Simulation summary

| compound | space group | case | method | hole mass (harmonic mean over directions) [m_e] |
|---|---|---|---|---|
| Ar | #225 | pressure: 4.5 GPa | TM | 1.652 |